Simulation summary

FeCuC (#12); r²SCAN; volume 11.2 Å³ per atom
LiCaCuS2 (#156); r²SCAN; volume 17.5 Å³ per atom
Cs15Au16 (#25); r²SCAN; magnetic moment 0.00 μB per atom
Sc3FeC4 (#71); r²SCAN; density 4.41 g/cm³; energy above competing phases -16 meV/atom; cohesive energy 6.40 eV/atom; states at Fermi level 0.37 per eV per atom
BaTaAg (#59); PET-MAD, harmonic, on a structure that the potential relaxed and DFT didn't; lowest optical phonon at Γ (negative if imaginary) by a learned potential 4 cm⁻¹; highest phonon at Γ without the LO shift by a learned potential 154 cm⁻¹; lowest phonon among the waves that double the cell (negative if imaginary) by a learned potential 2 cm⁻¹; most imaginary phonon (negative, or 0 if there is none) by a learned potential 0 cm⁻¹; top of the phonon spectrum by a learned potential 160 cm⁻¹; mean phonon frequency by a learned potential 86 cm⁻¹
ScSiO2N (#33), (110) face; r²SCAN; surface energy 1.35 J/m²
HfNbFe4Sn2 (#123); r²SCAN; volume 15.2 Å³ per atom
CoNbF6 (#7); r2SCAN+U; magnetic moment 0.00 μB per atom
Li2MnGaN4 (#82); r2SCANh; volume 10.8 Å³ per atom
GaV3Mo16S32 (P-43m); r²SCAN; volume 18.2 Å³ per atom
Ag2ZrGa (#51); r²SCAN; volume 18.3 Å³ per atom
MnO (#223); r2SCAN+U; largest atomic moment 4.02 μB; magnetisation 0.00 T; lead of parallel spins over the best other order -114 meV per magnetic atom; vs experiment: MnO (Fm-3m): ordered moment 4.79 μB (for Mn)
GaNbSbO5 (#2); PET-MAD, harmonic, on a structure that the potential relaxed and DFT didn't; lowest optical phonon at Γ (negative if imaginary) by a learned potential 17 cm⁻¹; highest phonon at Γ without the LO shift by a learned potential 826 cm⁻¹; lowest phonon among the waves that double the cell (negative if imaginary) by a learned potential 10 cm⁻¹; most imaginary phonon (negative, or 0 if there is none) by a learned potential 0 cm⁻¹; top of the phonon spectrum by a learned potential 840 cm⁻¹; mean phonon frequency by a learned potential 347 cm⁻¹
YFeScCrN4 (#74); r²SCAN; density 5.64 g/cm³; energy above competing phases 153 meV/atom; cohesive energy 5.58 eV/atom; states at Fermi level 0.03 per eV per atom
BaBiVO5 (Cm); r2SCAN+rVV10; magnetic moment 0.00 μB per atom
Hf3WN6 (#206); r2SCANh; computed least direct gap 1.95 eV; computed band gap with spin-orbit coupling 1.86 eV; density 10.98 g/cm³; energy above competing phases 48 meV/atom
orthorhombic BiSbSe3 (#62), (100) face; r2SCAN+rVV10; ionization energy 5.47 eV
Pt2Al3Si (#224); GGA-PBEsol; volume 16.6 Å³ per atom
Zr5O3 (#189); r²SCAN; volume 15.8 Å³ per atom
CdFe2Te4 (#4); r²SCAN; volume 32.1 Å³ per atom
La2NbAg (#129); r²SCAN (remark: the magnetic order is undecided); magnetic moment 0.33 μB per atom
Ba2PtSiO6 (#4); r²SCAN; density 5.62 g/cm³; energy above competing phases 121 meV/atom; cohesive energy 5.52 eV/atom
YPtBi (F-43m); r2SCAN with spin-orbit coupling; inversion energy by r2SCAN (negative if inverted) -1.00 eV
Y2Mg2O5 (#11), no spin; r2SCAN+U; computed least direct gap 4.72 eV